DFT results

At the optB88-vdW//rev-vdW-DF2 level, the reaction HCl* → Cl* + H* on Si-terminated CoSi2(111) (remark: the same calculation in rev-vdW-DF2 missed its lab check) shows an activation barrier from the adsorbed reactant of 0.27 eV and an energy of the transition state relative to the gas-phase reactant of 0.02 eV. According to optB88-vdW//rev-vdW-DF2, dissociation of adsorbed SiBrI2 into SiI2* and Br* on Si-terminated t-MoSi2(112) (tetragonal) (remark: the same calculation in rev-vdW-DF2 missed its lab check; the surface itself rearranges) has an activation barrier from the adsorbed reactant of 0.49 eV. At the optB88-vdW//rev-vdW-DF2 level, the reaction Ir(Cp)* → Ir* + (Cp)* on Ir(111) precovered with 5.8 O per nm² (simulation cell of 1.03 nm² in the surface plane) (remark: the same calculation in rev-vdW-DF2 missed its lab check on clean surfaces' barriers; DFT didn't follow the whole path) shows an activation barrier from the adsorbed reactant of 2.35 eV, a reverse activation barrier from the separately adsorbed products of 1.98 eV and an energy of the transition state less that on the clean surface, both relative to the gas of 1.32 eV. At the RPBE//rev-vdW-DF2 level, the reaction Pt(MeCp)(CH3)3* → Pt(cyclo[C(CH2)CHCHCHCH])(CH3)3* + H* on Si-terminated PtSi(011) (axes b < a < c) shows an activation barrier from the adsorbed reactant of 0.85 eV and an energy of the transition state relative to the gas-phase reactant of 0.92 eV. At the optB88-vdW//rev-vdW-DF2 level, Nb(CO)4* → Nb(CO)3* + CO* on Si-terminated NbSi2(10-12) (remark: the same calculation in rev-vdW-DF2 missed its lab check; the surface itself rearranges) shows an activation barrier from the adsorbed reactant of 0.63 eV. At the RPBE//rev-vdW-DF2 level, Al(CH3)3Cl* → Al(CH3)2Cl* + CH3* on Al-terminated Al3Ti(110) shows an activation barrier from the adsorbed reactant of 0.48 eV. According to rev-vdW-DF2, the reaction AlH(CH3)2Cl* → AlH(CH3)2* + Cl* on Al/Ir-terminated IrAl(110) (remark: this method missed its lab check; a bond is so stretched that an adsorbate may be little more than its pieces) has an activation barrier from the adsorbed reactant of 0.34 eV. According to RPBE//rev-vdW-DF2, the reaction Mo((CH3)3CN)2(N(CH3)2)2* → Mo((CH3)3CN)2(CH3NCH2)(N(CH3)2)* + H* on Mo(110) precovered with 4.6 H per nm² (simulation cell of 1.75 nm² in the surface plane) has an activation barrier from the adsorbed reactant of 0.45 eV, an energy of the transition state relative to the gas-phase reactant of 0.12 eV and an energy of the transition state less that on the clean surface, both relative to the gas of 0.07 eV. At the rev-vdW-DF2 level, the reaction Al(CH3CH(CH2)CH3)2(CH3O)* → Al(CH3CH(CH2)CH3)2* + CH3O* on Al-terminated Al3Ta(110) (remark: this method missed its lab check; a bond is so stretched that an adsorbate may be little more than its pieces) shows an activation barrier from the adsorbed reactant of 0.82 eV. At the r2SCAN+rVV10//rev-vdW-DF2 level, the reaction CH2NC(CH3)NC* → CHNC(CH3)NC* + H* on Rh(111) (remark: the same calculation in rev-vdW-DF2 missed its lab check; the slab's lower magnetic state isn't used) shows an activation barrier from the adsorbed reactant of 0.35 eV. At the r2SCAN+rVV10//rev-vdW-DF2 level, the reaction Al(acac)* → Al* + acac* on Cu(111) (acac: acetylacetonate) (remark: the same calculation in rev-vdW-DF2 missed its lab check) shows an activation barrier from the adsorbed reactant of 2.31 eV. At the r2SCAN+rVV10//rev-vdW-DF2 level, the surface reaction CH2OH_ads → HCHO_ads + H_ads on single-crystal Ru(10-15) (remark: the same calculation in rev-vdW-DF2 missed its lab check) shows an activation barrier from the adsorbed reactant of 0.66 eV.